{"formula": "As₄BaCu₄Ra", "sg": "Cmmm", "case": "wavelength: 633, thickness: 10", "xc": "DFT-PBEsol", "633 nm reflectivity contrast between light polarizations [points]": 28}
{"formula": "HfO₃₅Ta₁₅", "sg": "Amm2", "case": "wavelength: 633, thickness: 10", "xc": "DFT-PBEsol", "633 nm reflectivity contrast between light polarizations [points]": 17, "average C_abs/V of a small sphere in water (λ = 400–700 nm) [μm² per μm³]": 7.3, "average C_abs/V of a small sphere in water (λ = 700–1350 nm) [μm² per μm³]": 27.6, "average interband ε2 from 800 to 2500 nm": 1.5}
{"formula": "InPtTe", "sg": "F4̄3m", "case": "wavelength: 633, thickness: 10", "xc": "DFT-PBEsol", "633 nm reflectivity contrast between light polarizations [points]": 0}
{"formula": "SSc₄Se₄", "sg": "I4/m", "case": "wavelength: 633, thickness: 200", "xc": "DFT-PBEsol", "633 nm reflectivity contrast between light polarizations [points]": 4}
{"formula": "SrLaCu2O6", "sg": "Fm-3m", "case": "wavelength: 633, thickness: 10", "xc": "DFT-r2SCAN", "633 nm reflectivity contrast between light polarizations [points]": 0}
{"formula": "In2NbS2", "sg": "R3m", "case": "wavelength: 633, thickness: 10", "xc": "DFT-r2SCAN", "633 nm reflectivity contrast between light polarizations [points]": 24}
{"formula": "CaMg3B4", "sg": "P-6m2", "case": "wavelength: 633, thickness: 10", "xc": "DFT-PBEsol", "633 nm reflectivity contrast between light polarizations [points]": 9}
{"formula": "HgZn4Cl6", "sg": "P-4m2", "case": "wavelength: 633, thickness: 10", "xc": "DFT-r2SCAN", "633 nm reflectivity contrast between light polarizations [points]": 69}